DFT results

We ran PBEsol+DMFT on Ti$_{6}$CuTe$_{2}$ in P-62m, No. 189 (in the unit cell of Zr$_{6}$CuTe$_{2}$) and found that its largest lasting moment of a d shell in the paramagnet is 0.379 μB, its largest instantaneous moment of a d shell is 1.770 μB and its mass enhancement of the quasiparticles is 1.413.

When Hf$_{3}$VSe$_{8}$ in R-3m, No. 166 is calculated with PBEsol+DMFT, the largest lasting moment of a d shell in the paramagnet is 1.276 μB, the largest instantaneous moment of a d shell is 2.068 μB and the mass enhancement of the quasiparticles is 2.100.

We ran PBEsol+DMFT on paramontroseite vanadium dioxide in Pnma, No. 62 and found that its largest lasting moment of a d shell in the paramagnet is 0.707 μB, its largest instantaneous moment of a d shell is 1.585 μB and its mass enhancement of the quasiparticles is 2.112.

We ran PBEsol+DMFT on TiVN$_{2}$ in R-3m, No. 166 ([11-20] axis strained uniaxially by -2.4%) and found that its largest lasting moment of a d shell in the paramagnet is 0.661 μB, its largest instantaneous moment of a d shell is 1.902 μB and its mass enhancement of the quasiparticles is 1.722.

We ran PBEsol+DMFT on Mg$_{2}$Ti$_{4}$CN in P-3m1, No. 164 ([0001] axis strained uniaxially by -3%) and found that its largest lasting moment of a d shell in the paramagnet is 0.121 μB, its largest instantaneous moment of a d shell is 1.594 μB and its mass enhancement of the quasiparticles is 1.164.

We ran PBEsol+DMFT on YMn3In9 in C2/m and found that its largest lasting moment of a d shell in the paramagnet is 3.085 μB and its largest instantaneous moment of a d shell is 3.330 μB.

We ran PBEsol+DMFT on HfCoGe in Pnma, No. 62 (under biaxial strain of -1.2% in the (001) plane) and found that its largest lasting moment of a d shell in the paramagnet is 0.198 μB, its largest instantaneous moment of a d shell is 1.420 μB and its mass enhancement of the quasiparticles is 1.272.

We ran PBEsol+DMFT on inverse Heusler Fe$_{2}$CoSi (+3% (001) biaxial strain, out-of-plane dimension fixed) and found that its largest lasting moment of a d shell in the paramagnet is 2.462 μB and its largest instantaneous moment of a d shell is 2.691 μB.

We ran PBEsol+DMFT on Hf$_{3}$Ti$_{3}$CoSb$_{2}$ in P-62m, No. 189 and found that its largest lasting moment of a d shell in the paramagnet is 0.235 μB, its largest instantaneous moment of a d shell is 1.678 μB and its mass enhancement of the quasiparticles is 1.204.

When FeCoZn in P6$_{3}$/mmc, No. 194 (in the unit cell of FeCoSi) is calculated with PBEsol+DMFT, the largest lasting moment of a d shell in the paramagnet is 2.114 μB and the largest instantaneous moment of a d shell is 2.454 μB.

When Sc$_{6}$MnAs$_{2}$ in P-62m, No. 189 is calculated with PBEsol+DMFT, the largest lasting moment of a d shell in the paramagnet is 0.207 μB, the largest instantaneous moment of a d shell is 2.098 μB and the mass enhancement of the quasiparticles is 1.038.

When MnPd$_{2}$In in I4/mmm, No. 139 is calculated with PBEsol+DMFT, the largest lasting moment of a d shell in the paramagnet is 3.883 μB and the largest instantaneous moment of a d shell is 3.972 μB.

When Mg$_{3}$MnO$_{4}$ in Pmmm, No. 47 (+1.6% (010) biaxial strain, out-of-plane dimension fixed) is calculated with PBEsol+DMFT, the largest lasting moment of a d shell in the paramagnet is 4.836 μB and the largest instantaneous moment of a d shell is 4.852 μB.

We ran PBEsol+DMFT on Cr$_{3}$S$_{4}$ in R-3, No. 148 (at a pressure of 4 GPa) and found that its largest lasting moment of a d shell in the paramagnet is 0.322 μB, its largest instantaneous moment of a d shell is 1.969 μB and its mass enhancement of the quasiparticles is 1.286.

We ran PBEsol+DMFT on PtNi$_{6}$Au in P4/mmm, No. 123 (under biaxial strain of -0.75% in the (001) plane) and found that its largest lasting moment of a d shell in the paramagnet is 0.373 μB, its largest instantaneous moment of a d shell is 1.047 μB and its mass enhancement of the quasiparticles is 2.212.

We ran PBEsol+DMFT on MnNi3Cu3 in I4mm and found that its largest lasting moment of a d shell in the paramagnet is 3.106 μB and its largest instantaneous moment of a d shell is 3.359 μB.